DFT results

Calculations on a Zn atom (bonded to 4 O and 1 H; to 4 O without the defect; 2.10 Å from the defect) at interstitial H (charge -1; as H on metal; nearest metals In at 1.8 Å, Zn at 2.1 Å, In at 2.8 Å, Ga at 3.1 Å and Zn at 3.3 Å) in amorphous InGaZnO4 generated with a cooling rate of 270 K/ps with LAK on r2SCAN geometries (remark: such values missed their lab check; a learned potential made the glass; usually not the lowest form at this charge; includes a lasting rearrangement of the glass; the sign means little, as η is near 1) yield a ⁶⁷Zn NMR quadrupolar coupling parameter C_Q of -24.8 MHz.